Simulation summary

## amorphous Si51B37P12 oxide
r2SCAN results
remark: a learned potential made the glass
static relative permittivity εr: 3.90